{"formula": "dinickel boride (Ni2B)", "sg": "I4/mcm", "xc": "LDA", "electronic DOS in a window of about ±0.2 eV centered on the Fermi energy [states/eV per atom]": 0.586}
{"formula": "Na2Cu2ZrS4", "sg": "C2/m", "xc": "SevenNet-0 (machine-learned potential)", "frequency of the lowest Γ-point optical mode (negative values denote imaginary frequencies) [1/cm]": 66.43}
{"formula": "Li2HgSiS2Se2", "sg": "C2", "xc": "rev-vdW-DF2", "E_form [eV atom⁻¹]": -0.84}
{"formula": "Pt2Te2Cl3F", "sg": "P1", "xc": "r2SCAN+rVV10", "cell volume per atom [Å3/atom]": 23.1}
{"formula": "NbZrSnSe6", "sg": "R3", "xc": "PBEsol", "electronic DOS in a window of about ±0.2 eV centered on the Fermi energy [states/eV per atom]": 0.294}
{"formula": "MgSb4O8", "sg": "P-1", "xc": "HSE06", "theoretical E_g (direct) [eV]": 3.023}
{"formula": "Cs2ZrBr5Cl", "sg": "Cm", "xc": "r²SCAN", "cell volume per atom [Å3/atom]": 35.7}
{"formula": "Cd3MgS2Te2", "sg": "P3m1", "case": "at 6 GPa", "xc": "PET-MAD-S 1.6 (machine-learned potential)", "cell volume per atom [Å3/atom]": 26.6}
{"formula": "Rb4Li4TeSe3", "sg": "I4mm", "xc": "mBEEF", "theoretical bandgap energy [eV]": 3.20}
{"formula": "WPt2Cu", "sg": "P4/mmm", "xc": "PBEsol", "frequency of the lowest Γ-point optical mode (negative values denote imaginary frequencies) [1/cm]": 101.0}
{"formula": "Al5N2P2As", "sg": "R3m", "case": "-3% uniaxial strain along [1-100]", "xc": "PBEsol", "cell volume per atom [Å3/atom]": 16.3}
{"formula": "Pd3PtAg2S6", "sg": "P-3m1", "case": "at 4 GPa", "xc": "B1WC", "theoretical E_g (direct) [eV]": 1.193}
{"formula": "ZrMoSe2Te2", "sg": "P-6m2", "xc": "HSE06", "electronic DOS in a window of about ±0.2 eV centered on the Fermi energy [states/eV per atom]": 0.333}
{"formula": "TaZr2Mo5", "sg": "I4/mmm", "xc": "rMS-RPBEl", "cell volume per atom [Å3/atom]": 17.2}
{"formula": "CuHg2As2O8", "sg": "P-1", "xc": "PBEsol", "remark": "doubtful: two programs disagree under PBEsol", "cell volume per atom [Å3/atom]": 14.6}
{"formula": "Ga3AlBi3As", "sg": "Pm", "case": "on the lattice of Ga3AlSb3As", "xc": "r²SCAN", "average nearest-neighbor distance ⟨d_NN⟩ [Å]": 2.548, "mean Bi-site bond distance (CN = 4) [Å]": 2.657}